Computed values

Calculations on Ba₅Nb₂O₁₀ (Cmc2₁) with r²SCAN yield a net magnetic moment μ of 0.00 μB per atom.

With r2SCAN+rVV10, we obtain for C₁₂Cs₂Te₃ (P2/m) a net magnetic moment μ of 0.00 μB per atom.

With r2SCAN+U+rVV10, we obtain for In₂O₇W₂ (P2₁/c) a net magnetic moment μ of 0.00 μB per atom.

With r2SCAN+rVV10, we obtain for NaBa3PS3Br4 (P63) a net magnetic moment μ of 0.00 μB per atom.

Calculations on BiCa₈Cu₈P₇ (P6̄m2) with r²SCAN yield a net magnetic moment μ of 0.00 μB per atom.

With r2SCANh, we obtain for Ag8CuMg15Ga7SnS32 (P1) a net magnetic moment μ of 0.00 μB per atom.

Calculations on KS₄SiY (P2₁) with r2SCAN+rVV10 yield a net magnetic moment μ of 0.00 μB per atom.

With r2SCAN+rVV10, we obtain for pyrochlore Y2Hf2O7 (Fd-3m) a net magnetic moment μ of 0.00 μB per atom.